Compound	Symmetry	Method	Result	measured
LBO (LiB₃O₅)	Pna2₁	B3LYP	calculated VBM–CBM gap 8.55 eV	band gap = 7.75 eV (298 K, direct)
orthorhombic HfAu₃	Pmmn	GGA-PBEsol	average volume per atom 17.6 Å³/atom	-